At the r2SCAN+rVV10 level, an Al atom (bonded to 2 C and Cl, and to N of the surface) of intact adsorbed AlMe2Cl on amorphous Si3N4 slab with 4.3 F/nm² and 4.3 NH/nm² on its surface (surface coverage 0.86 nm⁻²) (remark: one small patch, and a learned potential made the glass; the surface is metastable, as it has a lower form) shows a minimum Al–C bond length of 1.95 Å, a longest Al–C bond length of 1.96 Å, an Al–Cl bond length of 2.18 Å, a length of the Al-N bond to the substrate of 2.03 Å and a height h above the top non-H atom of the adsorbate-free slab of 1.1 Å.